Simulation summary

At the RPBE//PBE0-D3(BJ) level, the gas-phase reaction Al(CH3O)(CH3)2 → AlH(CH3)2 + HCHO (remark: the same calculation in ωB97M-V missed its lab check) shows an enthalpy change for the reaction at 298 K of 190.9 kJ/mol.